gas-phase dissociative ionization e⁻ + GaMe2(NMe2) → GaMe2 + NMe2⁺ + 2 e⁻ by CCSD(T)//ωB97X-D3(BJ) (remark: not checked against measurements; a ground state's spin is unsure; the ion is taken intact, though it has a lower isomer) -> thermochemical threshold energy at 0 K 12.51 eV
ionizing collision of an electron with a free Hf(O)H molecule producing HfO + H⁺ + 2e by PBE0-D3(BJ)//ωB97X-D3(BJ) (remark: not checked against measurements) -> thermochemical threshold energy at 0 K 15.96 eV
gas-phase dissociative ionization e⁻ + CH2CHO → CH2=C=O + H⁺ + 2 e⁻, parent molecule: vinoxy radical by r2SCAN-D4//ωB97X-D3(BJ) (remark: not checked against measurements) -> thermochemical threshold energy at 0 K 15.19 eV
the gas-phase dissociative electron attachment e⁻ + GeMe3(NSi2H6) → GeMe2(NSi2H6) + CH3⁻ by B2GP-PLYP-D3(BJ)//ωB97X-D3(BJ) (remark: not checked against measurements) -> thermochemical threshold energy at 0 K 3.43 eV